| Formula | Symmetry | Case | Theory | Remark | Result | experiment |
|---|---|---|---|---|---|---|
| WMoN2 | P-3m1 | +1.5% shear strain between [1-100] and [0001] | PBEsol | - | density of states within about 0.2 eV of the Fermi level 0.431 states/eV per atom; mean Fermi velocity 7.452 10⁵ m/s; energy relative to the unstrained cell 2.078 meV/atom; shear stress 4.500 GPa | - |
| PdAuSn2 | P-3m1 | - | PBE | - | density of states within about 0.2 eV of the Fermi level 0.379 states/eV per atom; mean Fermi velocity 8.956 10⁵ m/s | - |
| ScBN2 | P-6m2 | - | rev-vdW-DF2 | - | density of states within about 0.2 eV of the Fermi level 0.452 states/eV per atom; mean Fermi velocity 1.785 10⁵ m/s | - |
| RuNi3Cu2Al4 | P3m1 | - | PBEsol | - | density of states within about 0.2 eV of the Fermi level 0.491 states/eV per atom | - |
| V2SSe2 | P-3m1 | pressure: 3 GPa | LDA | - | density of states within about 0.2 eV of the Fermi level 0.747 states/eV per atom; largest spin moment on one atom 0.000 μB | - |
| TaTi3Si4 | Pmmm | - | TPSS | - | density of states within about 0.2 eV of the Fermi level 0.560 states/eV per atom | - |
| ReSSe | P6_3mc | pressure: 4 GPa | LDA | doubtful: the k-mesh, or the interpolation on it, may be too coarse | density of states within about 0.2 eV of the Fermi level 0.663 states/eV per atom | - |
| LiBiPb2O6 | P4/mmm | - | LDA | doubtful | density of states within about 0.2 eV of the Fermi level 0.093 states/eV per atom | - |
| InN | P-6m2 | - | PBEsol+SOC | - | density of states within about 0.2 eV of the Fermi level 0.200 states/eV per atom; mean Fermi velocity 4.111 10⁵ m/s | - |
| FeCl2 | R-3m | - | PBEsol | - | density of states within about 0.2 eV of the Fermi level 0.758 states/eV per atom; mean Fermi velocity 1.598 10⁵ m/s; spin polarisation near the Fermi level -100 %; largest spin moment on one atom 3.422 μB | ordered moment 4.4 μB (hexagonal, for Fe, neutron diffraction) |
| Hg2PCl | P3m1 | - | PBEsol | - | density of states within about 0.2 eV of the Fermi level 0.160 states/eV per atom; mean Fermi velocity 3.854 10⁵ m/s | - |
| TiMo2CN2 | P-3m1 | - | PBE | - | density of states within about 0.2 eV of the Fermi level 0.491 states/eV per atom | - |
| PdGeO2 | R-3m | (0001) biaxial strain, ε = -1.2% | vdW-DF-cx | - | density of states within about 0.2 eV of the Fermi level 0.648 states/eV per atom; mean Fermi velocity 2.319 10⁵ m/s | - |
| NaLiTe2 | P6_3/mmc | (0001) biaxial strain, ε = -0.75% | PBEsol | doubtful | density of states within about 0.2 eV of the Fermi level 0.069 states/eV per atom | - |
| Sb2O4Se | C2/m | pressure: 6 GPa | WC | - | density of states within about 0.2 eV of the Fermi level 0.331 states/eV per atom | - |
| TaTiSi2 | Cmmm | - | LDA | - | density of states within about 0.2 eV of the Fermi level 0.510 states/eV per atom | - |